First-principles data

r²SCAN predicts that magnesium aluminum oxide [Cm, No. 8] has a hole mass (along a) of 3.4 m_e and a hole mass (along b) of 4.5 m_e.